Simulation summary

r2SCAN predicts that a Zn atom (with a share of the trapped electrons; neighbours O at 2.02, 2.05, 2.11 and 2.43 Å; nearest metal In at 2.69 Å; 2.67 Å from the defect) at interstitial H (charge -1; as a hydroxyl; nearest metals Ga at 2.3 Å, Ga at 2.4 Å, Ga at 2.7 Å, Zn at 2.7 Å and Zn at 2.7 Å) in amorphous form of InGaZnO$_{4}$ (remark: such values missed their lab check; a learned potential made the glass; the structure isn't a minimum in HSE06; it may ionize in a larger cell; metals trap two of the electrons, and in HSE06 such forms are almost never as stable as charge +1; includes a lasting rearrangement of the glass) has a quadrupole coupling C_Q of ⁶⁷Zn of 19.2 MHz and a field-gradient asymmetry η of 0.50.

r2SCAN predicts that AlN in #186 (wurtzite-type, sheared along [-12-10] on (10-10) with the remaining stresses relaxed to zero) has a true shear stress (at 21% shear strain) of 19.8 GPa, a true shear stress (at 22.8% shear strain) of 19.9 GPa, a true shear stress (at 24.5% shear strain) of 19.8 GPa, a true shear stress (at 26.2% shear strain) of 19.2 GPa and a true shear stress (at 28% shear strain) of 18.1 GPa.

HSE06+D3(BJ)//r2SCAN+rVV10 predicts that a single Mo adatom on monolayer WS2 (remark: the same calculation in r2SCAN+rVV10 missed its lab check on metal adatoms; functionals disagree on its spin) has an adsorption energy from the free atom (negative if bound) of -1.049 eV.

HSE06 gives a Si atom (bonded to 1 H at 1.49 Å and 3 Si at 2.28 to 2.34 Å; 2.1 Å into the Si from the interface) in a stack of SiO$_{2}$/Si(110) (model 2) (remark: one small model of the interface) an intrinsic-atomic-orbital (IAO) charge of Si (ground state) of 0.11 e.

r2SCAN+rVV10 predicts that the rock-salt phase of Al$_{0.67}$Sc$_{0.33}$N containing 2.08 at.% Mg (cation basis) and 2.08 at.% O (anion basis) (cell and ions relaxed to zero stress, single Al$_{31}$Sc$_{16}$MgN$_{47}$O SQS cell) has a volume per cation site of 18.75 Å³.

harmonic transition-state theory on rev-vdW-DF2 gives Mo(CO)5* → Mo(CO)4* + CO* on the Si-terminated (10-11) surface of hexagonal MoSi2 (remark: this method missed its lab check on barriers; the surface itself rearranges) a log10 of the forward rate constant in s⁻¹ (200 °C) of 9.6, a log10 of the forward rate constant in s⁻¹ (300 °C) of 10.3 and a log10 of the forward rate constant in s⁻¹ (400 °C) of 10.7.

LDA on r2SCAN+rVV10 geometries gives an unsupported 5-cation-layer (111) slab cleaved from ferroelectric o-HfO$_{2}$ (Pca21) (polarization along c, NH$_{3}$ adsorbed on both sides, 3 per side per 45 Å² surface cell) (remark: not checked against measurements; sensitive to the arrangement of H) a vacuum level at the polarization's positive face minus that at its negative face of -1.42 eV.

HSE06 predicts that an O vacancy near the interface of monoclinic HfO2(001) on amorphous SiO2 (1.9 Å into the amorphous SiO2 from interface 2, at a site bonded to 2 Si) (remark: one site in one model; a nearby site is lower; a lower state of another sort isn't counted; this method missed its lab check) has an effective correlation energy U (charge +1) of -2.93 eV.

scalar-relativistic LDA gives a single gas-phase pair of neutral Ag and In atoms (lowest potential curve found, separated-atom asymptote set to zero) (remark: not checked against measurements) an interaction energy (0.35 Å apart) of 8808.8 eV, an interaction energy (0.4 Å apart) of 6071.5 eV, an interaction energy (0.45 Å apart) of 4383.2 eV, an interaction energy (0.5 Å apart) of 3263.8 eV, an interaction energy (0.6 Å apart) of 1857.4 eV and an interaction energy (0.7 Å apart) of 1061.3 eV.

ωB97M-V//ωB97X-D3(BJ) gives the gas-phase oxidative addition Rh(EtCp)(CO) + SiH4 → RhH(EtCp)(SiH3)(CO) (remark: this method missed its lab check on transition metals' reaction enthalpies) a reaction enthalpy at 298 K of -202.1 kJ/mol, a Gibbs energy of reaction at 100 °C and 1 bar of -142.7 kJ/mol, a Gibbs energy of reaction at 200 °C and 1 bar of -126.7 kJ/mol, a Gibbs energy of reaction at 300 °C and 1 bar of -110.9 kJ/mol and a Gibbs energy of reaction at 400 °C and 1 bar of -95.3 kJ/mol.

scalar-relativistic MP2 gives a single gas-phase pair of neutral H and K atoms (lowest electronic state found, classical scattering, repulsive part of the potential, vs. center-of-mass energy) (remark: not checked against measurements; less sure, as one determinant describes the pair poorly) a momentum-transfer cross section (at 300 eV) of 0.345 Å², a momentum-transfer cross section (at 1000 eV) of 0.0967 Å² and a momentum-transfer cross section (at 3000 eV) of 0.0251 Å².

optB88-vdW//r2SCAN+rVV10 predicts that the reaction O-H* + Hf(NMe2)4 → O-Hf(NMe2)3* + HNMe2 (Hf(NMe2)4 = tetrakis(dimethylamido)hafnium) at a full inhibitor layer of acetylacetone (enol) (bound by Hacac + OH* → C5H7O2* + H2O; 3.0 per nm²) on hydroxylated monoclinic ZrO2(-111), with 4.5 bridging OH per nm² (1.33 nm² cell) (remark: not checked against measurements; a higher saddle may lie on the way; an unconfirmed saddle) has a transition-state energy (relative to the separated reactants) of 1.86 eV, an activation barrier (from the adsorbed state) of 2.65 eV and a shift of the transition-state energy by the inhibitor (inhibited less uninhibited surface, each at its best site) of 4.08 eV.